2H-WSe2, (Ta_W–O_Se) defect complex, 2H polytype, at the measured lattice, charge -1, atom: W with 1 O at 2.07 Å and 5 Se at 2.52 to 2.54 Å, 2.1 Å from the defect; r2SCAN ΔSCF (remark: such values missed their lab check, which had only other elements); ΔE_B(W 4f) relative to the perfect crystal: -0.18 eV; initial-state contribution to the W 4f core-level shift relative to the perfect crystal: -0.17 eV; final-state term of the W 4f CLS (referenced to the defect-free bulk): -0.01 eV
baddeleyite-type HfO2, point defect W_i, charge +4, atom: W with 7 O at 1.96 to 2.30 Å and 1 Hf at 2.51 Å, part of the defect; r2SCAN ΔSCF (remark: such values missed their lab check, which had only other elements; the ground state's spin is unsure); W 4f XPS chemical shift vs. W on the Hf site (q = +2): -1.85 eV; initial-state contribution to the W 4f core-level shift relative to substitutional W on the Hf site in charge state +2: -1.91 eV; core-hole screening contribution to the W 4f binding-energy shift with respect to substitutional W_Hf with charge +2: 0.06 eV